DFT results

When the ligand redistribution GeH₃CH₂CH₃(g) + Zn(C₂H₅)₂(g) → GeH₂(CH₂CH₃)₂(g) + ZnH(C₂H₅)(g) is calculated with ωB97X-D3(BJ), the r(Ge–H) of the reacting bond in the first reactant is 1.54 Å, the Mayer bond order of the reacting Ge-H bond in the first reactant is 0.96, the net charge on the Ge atom in reactant 1 by Hirshfeld partitioning is 0.27 e, the length of the reacting Zn–C bond in the second reactant is 1.96 Å, the Mayer bond order of the second reactant's reacting zinc–carbon bond is 0.97 and the net atomic charge of Zn in the second reactant from Hirshfeld analysis is 0.48 e.

We ran B3LYP-D4/C-PCM on the transition state in the aqueous cleavage of the Ge-H bond of Ge(SiH3)3-H (a cluster model of SiGe) by water (helped by H3PO4) (3 further explicit waters, etchant at 1 mol/L, direct path with no adduct; at this point: Ge-O forms, Ge-H breaks and H transfer) and found that its germanium–hydrogen separation along the bond to the leaving group is 1.884 Å, its imaginary-mode frequency νi (magnitude) is 558 cm⁻¹, its r(Ge–O, forming) is 2.319 Å and its forming bond–leaving group bond angle is 176 degrees.

When the transition state in the aqueous oxidation of the Ge-H bond of GeH(SiH3)2-H (a cluster model of SiGe) by H2O2 with HCl (3 further explicit waters, etchant at 1 mol/L, its parts already together, one-step oxidation; at this point: Ge-O forms, H-O forms, Ge-H breaks and O-O breaks) is calculated with B3LYP-D4/C-PCM, the germanium–hydrogen separation along the bond to the leaving group is 1.625 Å, the imaginary-mode frequency νi (magnitude) is 798 cm⁻¹, the r(Ge–O, forming) is 3.036 Å and the forming bond–leaving group bond angle is 9 degrees.

We ran B3LYP-D4/C-PCM on the transition state in the aqueous cleavage of the Ge-H bond of Ge(SiH3)3-H (a cluster model of SiGe) by HF with H3O⁺ (3 further explicit waters, etchant at 1 mol/L, its parts already together, direct path with no adduct; at this point: Ge-F forms, Ge-H breaks and 3 H transfers) and found that its germanium–hydrogen separation along the bond to the leaving group is 1.795 Å, its imaginary-mode frequency νi (magnitude) is 660 cm⁻¹, its r(Ge–F, forming) is 2.257 Å and its forming bond–leaving group bond angle is 176 degrees.

When the gas-phase protonolysis TS for GeH₄ + (CH₃)₂NNH₂ → GeH₃NHN(CH₃)₂ + H₂ (on the singlet surface) is calculated with ωB97X-D3(BJ), the breaking Ge–H bond length is 2.05 Å, the breaking-bond Ge-H MBO is 0.45, the breaking H–N bond length is 1.18 Å, the breaking-bond H-N MBO is 0.52, the length of the developing germanium–nitrogen bond is 2.01 Å and the Mayer bond order (MBO) of the Ge–N bond being formed is 0.60.

When the transition state in the aqueous cleavage of the Ge-H bond of Ge(GeH3)3-H (a cluster model of germanium) by acid hydrolysis with H3O⁺ (3 further explicit waters, etchant at 1 mol/L, direct path with no adduct; at this point: Ge-O forms, Ge-H breaks and 2 H transfers) is calculated with B3LYP-D4/C-PCM, the germanium–hydrogen separation along the bond to the leaving group is 1.807 Å, the imaginary-mode frequency νi (magnitude) is 701 cm⁻¹, the r(Ge–O, forming) is 2.497 Å and the forming bond–leaving group bond angle is 176 degrees.

When the transition state of the gas-phase silylation GeH4 + SiH2Cl2 → GeH3SiHCl2 + H2 (singlet path) is calculated with ωB97X-D3(BJ), the breaking Ge–H bond length is 1.85 Å, the breaking-bond Ge-H MBO is 0.27, the breaking H–Si bond length is 1.64 Å, the breaking-bond H-Si MBO is 0.55, the length of the developing germanium–silicon bond is 2.66 Å and the Mayer bond order (MBO) of the Ge–Si bond being formed is 0.53.

When the first transition state in the aqueous oxidation of the Ge-H bond of Ge(SiH3)(OH)2-H (a cluster model of SiGe) by H2O2 (3 further explicit waters, etchant at 1 mol/L, multistep oxidation; at this point: Ge-O forms and 2 H transfers) is calculated with B3LYP-D4/C-PCM, the germanium–hydrogen separation along the bond to the leaving group is 1.538 Å, the imaginary-mode frequency νi (magnitude) is 736 cm⁻¹, the r(Ge–O, forming) is 2.133 Å and the forming bond–leaving group bond angle is 80 degrees.